Computed values

Crystal	Space group	Case	Theory	Remark	Result
ScNiRu2C	No. 123	-	r2SCAN meta-GGA	-	net spin moment 0.2 μB per atom
V4FeRh4	No. 139	-	r2SCAN meta-GGA	-	net spin moment 0.1 μB per atom
CaAgMgF6	No. 102	-	r2SCAN meta-GGA	-	net spin moment 0.0 μB per atom
Hf3Ti2Bi4	No. 12	-	r2SCAN meta-GGA	-	average volume of hafnium atoms by Bader partitioning 18.3 Å³; average volume of titanium atoms by Bader partitioning 14.9 Å³; average volume of bismuth atoms by Bader partitioning 31.1 Å³
CuAu3	No. 139	-	r2SCAN meta-GGA	-	principal EFG component Vzz at the Cu site -0.09 ×10²¹ V/m²; electric field gradient asymmetry η at the copper nucleus 0.00; magnitude of CQ(Cu) 0.476 MHz; highest Cu NQR frequency 0.238 MHz
ZrS3	No. 63	-	r²SCAN+rVV10	-	average volume of zirconium atoms by Bader partitioning 12.1 Å³; average volume of sulfur atoms by Bader partitioning 24.4 Å³
Ni9AlSn2	No. 123	-	r2SCAN meta-GGA	-	mean Bader charge on nickel atoms -0.35 e; mean Bader charge on aluminum atoms 2.00 e; mean Bader charge on tin atoms 0.58 e
RbFeIrO6	No. 5	193Ir Mössbauer spectroscopy	r2SCAN meta-GGA	-	iridium isomer shift referenced to metallic iridium 1.60 mm/s
Hf2CuSi4	Cmcm	-	r2SCAN meta-GGA	-	Cu–Si nearest-neighbor distance 2.38 angstrom; dNN(Si–Si) 2.41 angstrom; Hf–Si nearest-neighbor distance 2.69 angstrom
Fr2AgScCl6	No. 225	-	r²SCAN+rVV10	-	conduction-band density-of-states effective mass 21 m0; electron effective density of states (Nc) at 300 K 2.4e+21 cm⁻³; energy separation to the next conduction band 0.00 eV; hole effective mass 1.2 m0; density-of-states mass md* for holes 9.0 m0; effective DOS Nv (T = 300 K) 6.8e+20 cm⁻³
ordered Nb2Ga0.5Al0.5	No. 124	-	r2SCAN meta-GGA	-	average volume of niobium atoms by Bader partitioning 17.8 Å³; average volume of gallium atoms by Bader partitioning 16.9 Å³; average volume of aluminum atoms by Bader partitioning 15.2 Å³
C16H19N2Sb	P-1	-	r²SCAN+rVV10	-	E_hull 140 meV per atom; cohesive energy of the solid 4.79 eV atom⁻¹; mass density 1.73 g/cc; formation energy per atom including spin-orbit coupling -0.046 eV atom⁻¹
NiSnTaO6	No. 102	-	HSE06 hybrid DFT	-	largest sphere-integrated Ni moment magnitude 0.96 μ_B
BaPd6Sn4	No. 187	-	r2SCAN meta-GGA	metallic, and in good metals electrons carry most of the heat	B/G ratio 4.53; longitudinal speed of sound 3.87 km s⁻¹; sound velocity vT (shear mode) 1.60 km s⁻¹; average sound velocity 1.81 km s⁻¹; Debye temp. 198 K; minimal lattice thermal conductivity (k_min) 0.53 W/m·K
Ti2NbGe2	P4/mbm	-	r2SCAN meta-GGA	-	interband ε2 at 0.5 eV 51; interband ε2 at 0.75 eV 35; interband ε2 at 1 eV 36; interband ε2 at 1.25 eV 30; interband ε2 at 1.5 eV 25; interband ε2 at 2 eV 20
TmOI	No. 129	-	r²SCAN+rVV10 shifted to the HSE06 gap	4f levels left out	lowest photon energy with direct absorption coefficient α_dir ≥ 1 μm⁻¹ 5.03 eV; calculated blueshift of the absorption onset from the bandgap 0.76 eV; lowest photon energy with direct absorption coefficient α_dir ≥ 10 μm⁻¹ 5.30 eV; absorption coefficient at 589 nm from direct transitions 0.00 per μm; theoretical maximum power conversion efficiency of a 0.5 μm thick solar cell from direct absorption 0.0 %